Simulation summary

- tetragonal P42/nmc ZrO2 with Sc substituting 12.5% of the cation sites and charge-compensating vacancies on 3.12% of the O sites, fully relaxed, single Zr28Sc4O62 SQS: r2SCAN (remark: not checked against measurements) mean optical permittivity 4.99
- amorphous In-Ga-Zn-O (In:Ga:Zn = 4:2:3), Ga atom (bonded to 5 O at 1.83 to 2.01 Å), defect-free quenched configuration #5: r2SCAN with semicore states (remark: such values missed their lab check; a learned potential made the glass) quadrupole coupling C_Q of ⁷¹Ga 10.1 MHz
- InGaZnO4 (amorphous), O atom (bonded to 1 In, 1 Ga and 2 Zn; 3.55 Å from the defect) at interstitial H (charge +1; as a hydroxyl; nearest metals Zn at 2.5 Å, Ga at 2.5 Å, In at 2.6 Å, Zn at 2.6 Å and In at 2.9 Å): r2SCAN (remark: such values missed their lab check; a learned potential made the glass; includes a lasting rearrangement of the glass) quadrupole coupling C_Q of ¹⁷O -1.21 MHz, field-gradient asymmetry η 0.26
- electron-impact dissociative attachment of CHBr3 gas forming CBr3 and H⁻: r2SCAN-D4//ωB97X-D3(BJ) (remark: not checked against measurements) thermochemical threshold energy at 0 K 3.05 eV
- free pair of neutral zinc and niobium atoms, lowest-energy electronic solution found, vs. two non-interacting atoms: scalar-relativistic CCSD(T) (remark: not checked against measurements) interaction energy (1.8 Å apart) 4.819 eV, interaction energy (2 Å apart) 1.828 eV, interaction energy (2.2 Å apart) 0.452 eV, interaction energy (2.4 Å apart) -0.165 eV, interaction energy (2.6 Å apart) -0.409 eV
- nitrogen at a Σ3 (112)[1-10] symmetrical tilt grain boundary in face-centered cubic rhodium, solute coverage of 1.41 nm⁻²: r2SCAN (remark: this method missed its lab check) segregation energy from its most stable site in bulk Rh (negative if bound) (most stable site) -0.79 eV
- hydroxylated monoclinic HfO2(-111), with 2.3 terminal OH and 2.3 bridging OH per nm², band of the Hf-O stretch of OH bonded to Hf (one mode per cell) at the reacting site after the step O-H* + HfI4 → O-HfI3* + HI, 1.3 nm² cell: rev-vdW-DF2 (remark: such values missed their lab check in r2SCAN+rVV10; the product may have lower forms) harmonic wavenumber 577 cm-1
- clean (100) surface of silicon with p(2×2) ordering of buckled dimers, C atom (in C5MoO5; bonded to O and Mo; one of 5 alike) of reacted Mo(CO)6 (split into C5MoO5 (on Si) and CO (on Si)), surface coverage 0.85 nm⁻²: HSE06 ΔSCF on r2SCAN+rVV10 geometries (remark: its lab check passed, but had no case like this; other products may be lower; less sure, as electrons probably drifted into a level that the hole pulls down) core-level C 1s binding energy (from the vacuum level of the adsorbate-free surface, calibrated to one measured line) 292.22 eV
- 6.9 H atoms per nm² between two CsCl-type NiAl(110) crystals, bottom-up layer sequence, 0° between close-packed rows: r2SCAN (remark: this method missed its lab check; an idealized interface; a lower structure may exist) work of separation (at the weakest cut) 2.81 J/m²
- bare Ru(0001) surface, C atom (bonded to F, and to 3 Ru of the surface) of intact adsorbed CF, surface coverage 0.99 nm⁻²: r2SCAN ΔSCF on r2SCAN+rVV10 geometries (remark: its lab check passed, but had no case like this) core-level C 1s binding energy (from the Fermi level, calibrated to one measured line) 284.84 eV
- TiN (100), bare, bis(cyclopentadienyl)dihydridomolybdenum adsorbed on a full inhibitor layer of acetic acid (bound by AcOH → C2H3O2* + ½ H2; 5.6 per nm²), surface cell area 1.78 nm²: transition-state theory on optB88-vdW//r2SCAN+rVV10 (remark: not checked against measurements; with estimated vibrations) Arrhenius activation energy of molecular desorption (250 °C) 0.53 eV, log10 of the rate constant of molecular desorption in s⁻¹ (150 °C) 10.7, log10 of the rate constant of molecular desorption in s⁻¹ (250 °C) 11.9, log10 of the rate constant of molecular desorption in s⁻¹ (350 °C) 12.7
- Ni5Al3 in Cmmm, No. 65, Al on the Ni site, site multiplicity 4, site symmetry 2mm, a < b: r2SCAN + dilute-defect thermodynamics (remark: not checked against measurements) effective (Arrhenius) formation energy at 300 °C (stoichiometric crystal) 1.56 eV, effective (Arrhenius) formation energy at 300 °C (0.2 at.% excess Al) 1.13 eV, effective (Arrhenius) formation energy at 300 °C (0.2 at.% excess Ni) 1.99 eV
- Sc9Ni5Ge8 in Immm, No. 71, r2SCAN-optimized geometry with lattice parameters a < b < c: PBEsol + Boltzmann transport with a constant mean free path (remark: not checked against measurements) transverse orbital magnetoresistance Δρ/ρ (averaged over three axes, with field times mean free path at 100 T nm) 2.5 %, transverse orbital magnetoresistance Δρ/ρ (averaged over three axes, with field times mean free path at 1000 T nm) 64 %, longitudinal orbital magnetoresistance Δρ/ρ (averaged over three axes, with field times mean free path at 100 T nm) 1.1 %, longitudinal orbital magnetoresistance Δρ/ρ (averaged over three axes, with field times mean free path at 1000 T nm) 21 %
- the reaction SiH* → H* + Si* on Mo(110) precovered with 10.7 F per nm², 1.12 nm² cell: optB88-vdW//rev-vdW-DF2 (remark: the same calculation in rev-vdW-DF2 missed its lab check on clean surfaces' barriers; the layer rearranges into a higher form than its reference, and a lower one may exist; the layer has a lower arrangement that the search missed; the saddle is mainly another motion than the bond's breaking) activation barrier from the adsorbed reactant 0.30 eV, reverse activation barrier from the separately adsorbed products 0.42 eV
- SnO2 (P42/mnm) with Si on 6.25% of the Sn sites (1.7×10²¹ cm⁻³), periodic array of neutral dopants, at the undoped r2SCAN lattice, no spin-orbit coupling: HSE06 on r2SCAN geometries (remark: not checked against measurements) band velocity relative to the undoped band's (corrected for the array's band folding, conduction band, at the level that one electron per dopant would reach) 0.99, spectral weight kept by the unfolded band (conduction band, at the level that one electron per dopant would reach) 97 %, share of the band on Si (conduction band, at the level that one electron per dopant would reach) 1.2 %, share of the band on the replaced atom before doping (conduction band, at the level that one electron per dopant would reach) 3.3 %
- GaAs in F-43m, ordered alloy with Zn on 1 of 8 Ga sites, neutral Ga7ZnAs8 cell of symmetry F-43m, in tension along [111], other stresses relaxed: RPBE true tensile stress (at 15% tensile strain) 9.72 GPa, true tensile stress (at 16.2% tensile strain) 9.70 GPa, true tensile stress (at 17.5% tensile strain) 9.04 GPa